Calculated properties

[PBEsol] the Σ49 (853)[-111] symmetric tilt grain boundary in fcc Cu (remark: the same calculation in r2SCAN missed its lab check): grain boundary energy = 1.010 J m-2
[r2SCAN] (110) twin boundary in monoclinic ZrO2 (remark: not checked against measurements; a lower structure may exist): grain boundary energy = 0.455 J m-2, grain boundary excess volume per unit area = 0.00 angstrom
[RPBE] the Σ3 (552)/(112)[1-10] asymmetric tilt grain boundary in fcc Al (remark: the same calculation in r2SCAN missed its lab check; sensitive to the k-points): grain boundary energy = 0.177 J m-2
[RPBE] Σ = 17 (223)[1-10] symmetrical tilt boundary in CsCl-type NiAl (remark: not checked against measurements; may depend on the cell's size): grain boundary energy = 0.900 J m-2
[PBEsol] Σ29 (520)[001] symmetric tilt grain boundary in fluorite NiSi2 (remark: not checked against measurements; a lower structure may exist; may depend on the cell's size): grain boundary energy = 1.043 J m-2
[r2SCAN] asymmetric 33.6° grain boundary (-2 -13 5)/(-3 -3 2) (Σ33) in fcc Au (remark: not checked against measurements): grain boundary energy = 0.44 J m-2
[r2SCAN] the asymmetric 40° grain boundary (8 -5 2)/(1 -3 1) in L10 TiAl (remark: not checked against measurements; sensitive to the k-points; its electronic or magnetic state is unsure): grain boundary energy = 1.1 J m-2
[HSE06] Σ5 (001) twist grain boundary in diamond-cubic C (remark: not checked against measurements): grain boundary energy = 4.996 J m-2
[PBEsol] Σ79 (10 7 3)[-111] symmetric tilt grain boundary in bcc Mo (remark: the same calculation in r2SCAN missed its lab check): grain boundary energy = 2.069 J m-2
[RPBE] [1-210] symmetric tilt grain boundary with (20-21) boundary plane in hcp Ru (remark: the same calculation in r2SCAN missed its lab check): grain boundary energy = 0.945 J m-2
[RPBE] Σ77 (8-23)[11-2] symmetric tilt grain boundary in fcc Ir (remark: the same calculation in r2SCAN missed its lab check): grain boundary energy = 1.589 J m-2
[RPBE] (203)[010] symmetrical tilt grain boundary in C11b WSi2 (remark: not checked against measurements; a lower structure may exist): grain boundary energy = 1.921 J m-2
[r2SCAN] Σ9 (111)/(-1-15)[1-10] asymmetric tilt grain boundary in rock-salt TiN (remark: not checked against measurements; a lower structure may exist): grain boundary energy = 2.459 J m-2, interfacial excess volume per unit area = 0.53 angstrom
[PBEsol] [1-100] symmetric tilt grain boundary with (11-22) boundary plane in hcp Os (remark: the same calculation in r2SCAN missed its lab check): grain boundary energy = 0.945 J m-2
[PBEsol] the asymmetric 61.9° grain boundary (1 -5 5)/(-7 -1 1) (Σ17) in fcc Rh (remark: not checked against measurements): grain boundary energy = 1.17 J m-2
[PBEsol] Σ41 (540)[001] symmetric tilt grain boundary in fcc Ag (remark: the same calculation in r2SCAN missed its lab check; a lower structure may exist; may depend on the cell's size): grain boundary energy = 0.403 J m-2
[r2SCAN] β-Sn STGB with boundary plane (301) and tilt axis [010] (remark: this method missed its lab check; r2SCAN puts another bulk phase lower; may depend on the cell's size; sensitive to the k-points): grain boundary energy = 0.086 J m-2, grain boundary excess volume per unit area = -0.20 angstrom
[r2SCAN] Σ49 (9-14)[11-2] symmetric tilt grain boundary in bcc Nb (remark: this method missed its lab check; a lower structure may exist): grain boundary energy = 1.337 J m-2, interfacial excess volume per unit area = 0.21 angstrom
[RPBE] asymmetric 35.4° grain boundary (1 -4 1)/(-11 -4 5) (Σ27) in CsCl-type RuAl (remark: not checked against measurements): grain boundary energy = 1.59 J m-2
[RPBE] Σ11 (113)[1-10] symmetric tilt grain boundary in fluorite CoSi2 (remark: not checked against measurements; may include another fault beside the boundary; a lower structure may exist): grain boundary energy = 0.822 J m-2
[r2SCAN] Σ21 (4-21)[11-2] symmetric tilt grain boundary in rock-salt ZrN (remark: not checked against measurements): grain boundary energy = 2.143 J m-2, grain boundary excess volume per unit area = 0.64 angstrom
[RPBE] bcc W symmetric tilt GB (Σ57, rotation axis [1-10], GB plane (558)) (remark: the same calculation in r2SCAN missed its lab check): grain boundary energy = 2.037 J m-2
[r2SCAN] the Σ67 (776)[1-10] symmetric tilt grain boundary in bcc Ta (remark: this method missed its lab check; may depend on the cell's size): grain boundary energy = 1.45 J m-2, interfacial excess volume per unit area = 0.17 angstrom
[RPBE] Σ13 (510)[001] symmetric tilt grain boundary in θ-CuAl2 (remark: not checked against measurements; a lower structure may exist; sensitive to the k-points): grain boundary energy = 0.425 J m-2